Simulation summary

- MnCu4S5 (I-4), +2% biaxial strain in the (001) plane, other dimensions held: DFT (PBEsol) avg. NN distance r$_{NN}$ 2.195 angstrom, minimum distance from S to its nearest neighbors 2.148 angstrom, distance from S to its farthest first-shell neighbor 2.298 angstrom
- Ti3C2Si (P63/mmc), +2.25% shear strain between [11-20] and [0001]: r2SCAN meta-GGA avg. NN distance r$_{NN}$ 2.191 angstrom, minimum distance from C to its nearest neighbors 2.079 angstrom, distance from C to its farthest first-shell neighbor 2.200 angstrom
- Mg3HgZnSe5 (R3m), on the lattice of Mg3HgZnS5: HSE06 hybrid DFT avg. NN distance r$_{NN}$ 2.434 angstrom, average distance from the Se site to its 4 nearest neighbors 2.456 angstrom
- CoCuAl$_{2}$ (I4/mmm, no. 139), +2% [110] uniaxial strain, lateral dimensions fixed: r2SCAN meta-GGA avg. NN distance r$_{NN}$ 2.479 angstrom, minimum distance from Al to its nearest neighbors 2.468 angstrom, distance from Al to its farthest first-shell neighbor 2.952 angstrom
- Hf2CAs (P63/mmc), on the lattice of Hf2CSb: r2SCAN meta-GGA avg. NN distance r$_{NN}$ 2.493 angstrom, average distance from the As site to its 6 nearest neighbors 2.914 angstrom
- MgPt2Si2 (Cmcm), on the lattice of MgNi2Si2: r2SCAN meta-GGA avg. NN distance r$_{NN}$ 2.342 angstrom, average distance from the Pt site to its 4 nearest neighbors 2.324 angstrom
- KAuPSe$_{3}$ (C2/m, no. 12), +2.4% [100] uniaxial strain, lateral dimensions fixed: HSE06 hybrid DFT avg. NN distance r$_{NN}$ 2.438 angstrom, minimum distance from Se to its nearest neighbors 2.134 angstrom, distance from Se to its farthest first-shell neighbor 2.418 angstrom
- AgLi2AcBi2 (P-3m1), on the lattice of NaLi2AcBi2: r2SCAN meta-GGA avg. NN distance r$_{NN}$ 3.019 angstrom, average distance from the Ag site to its 12 nearest neighbors 3.196 angstrom
- Zn2Si2PSb2As (C2), +4.5% biaxial strain in the (001) plane, other dimensions held: HSE06 hybrid DFT avg. NN distance r$_{NN}$ 2.469 angstrom, minimum distance from Si to its nearest neighbors 2.357 angstrom, distance from Si to its farthest first-shell neighbor 2.634 angstrom
- Al$_{3}$SiCP$_{2}$N (Pm, no. 6), cell parameters taken from Ga$_{3}$SiCP$_{2}$N: r2SCAN meta-GGA avg. NN distance r$_{NN}$ 2.033 angstrom, average distance from the Al site to its 2 nearest neighbors 1.979 angstrom
- Pt$_{4}$Mn$_{3}$Fe (I4/mmm, no. 139), cell parameters taken from Ni$_{4}$Mn$_{3}$Fe: DFT (PBEsol) avg. NN distance r$_{NN}$ 2.487 angstrom, average distance from the Pt site to its 12 nearest neighbors 2.545 angstrom
- layered perovskite Sr$_{2}$MoO$_{4}$ (I4/mmm, no. 139), shear strain of +2.4% between the [110] and [001] directions: r2SCAN meta-GGA avg. NN distance r$_{NN}$ 2.135 angstrom, minimum distance from O to its nearest neighbors 1.949 angstrom, distance from O to its farthest first-shell neighbor 2.114 angstrom